DFT results

crystal & space group & theory & lowest optical phonon frequency at Γ (imaginary shown as negative) [cm-1] \\
\hline
orthorhombic TaAlRu$_3$ & Cmcm & DFT (r2SCAN) & 74.56 \\